DFT results

Calculations on aqueous [VO(C6H7O7)(OH)(H2O)]⁺ (distorted octahedral, singlet, ligand bound by 1 alcohol O and 2 carboxyl O, protonated at carboxyl O ×3; ligand, in any protonation state: citrate) with B3LYP-D4/C-PCM with no outer waters yield a bond length from V to the ligand's alcohol O of 1.802 Å, a length of the shortest bond between V and a carboxyl O of the ligand of 2.098 Å, a longest bonded V–O(carboxy) distance of 2.375 Å, a V–O(oxido) bond length of 1.569 Å, a V–OOH distance of 1.779 Å and a V–O distance to the aqua ligand of 2.057 Å.